* Pd2YAs2 (space group No. 164): AM05 density of electronic states g(E) within roughly 0.2 eV on either side of the Fermi level 0.589 states/eV per atom
* PtZr6Sb2 (space group No. 189): rev-vdW-DF2 density of electronic states g(E) within roughly 0.2 eV on either side of the Fermi level 0.701 states/eV per atom
* PdVGeSi (space group No. 31), lattice fixed to that of HfPdGeSi: r2SCAN density of electronic states g(E) within roughly 0.2 eV on either side of the Fermi level 0.761 states/eV per atom, spin polarisation near the Fermi level 7.81 %, maximum atom-resolved spin moment 1.916 Bohr magnetons
* VTiCN (space group R3m): vdW-DF2 density of electronic states g(E) within roughly 0.2 eV on either side of the Fermi level 0.448 states/eV per atom, avg. Fermi velocity v_F 3.992 10⁵ m/s, directionally averaged bare plasma frequency 4.818 eV, in-plane Drude plasma frequency 5.221 eV, c-axis Drude plasma frequency 3.889 eV, ⟨ρλ⟩ (orientational average) 9.566 10⁻¹⁶ Ω m²
* CuPtTi (space group No. 129): r2SCAN density of electronic states g(E) within roughly 0.2 eV on either side of the Fermi level 0.379 states/eV per atom, directionally averaged bare plasma frequency 4.108 eV, in-plane Drude plasma frequency 4.497 eV, c-axis Drude plasma frequency 3.191 eV, ⟨ρλ⟩ (orientational average) 15.36 10⁻¹⁶ Ω m², bulk resistivity × MFP, basal plane 13.08 10⁻¹⁶ Ω m²
* Ti4N3 (space group No. 65): HSE06 density of electronic states g(E) within roughly 0.2 eV on either side of the Fermi level 0.396 states/eV per atom, G_H 118.4 GPa, polycrystalline Young's modulus (Hill) 307.1 GPa, Hill-averaged Poisson ratio 0.296, aggregate compressional wave velocity V_P 8.827 km s⁻¹, isotropic aggregate V_S 4.749 km s⁻¹
* Nb2VMn3 (space group P4/mmm), +2% biaxial strain in the (110) plane: HSE06 density of electronic states g(E) within roughly 0.2 eV on either side of the Fermi level 0.224 states/eV per atom, E_strained − E_unstrained 14.43 meV per atom, mean in-plane normal stress in the tension-positive convention 8.490 GPa
* Ca2Al3 (space group Fdd2): PBEsol density of electronic states g(E) within roughly 0.2 eV on either side of the Fermi level 0.492 states/eV per atom, G_H 28.92 GPa, polycrystalline Young's modulus (Hill) 71.91 GPa, Hill-averaged Poisson ratio 0.243, aggregate compressional wave velocity V_P 6.158 km s⁻¹, isotropic aggregate V_S 3.587 km s⁻¹
* IrMo (space group No. 123): LDA (VWN) density of electronic states g(E) within roughly 0.2 eV on either side of the Fermi level 0.526 states/eV per atom, avg. Fermi velocity v_F 7.330 10⁵ m/s
* PdNiCo2Zr2 (space group No. 12): HISS density of electronic states g(E) within roughly 0.2 eV on either side of the Fermi level 0.686 states/eV per atom
* Mo2Ru4AgAl (space group R-3m): TM density of electronic states g(E) within roughly 0.2 eV on either side of the Fermi level 0.324 states/eV per atom
* AuMoZr2 (space group No. 225), lattice fixed to that of Ti2MoAu: HSE06 density of electronic states g(E) within roughly 0.2 eV on either side of the Fermi level 0.583 states/eV per atom, avg. Fermi velocity v_F 5.234 10⁵ m/s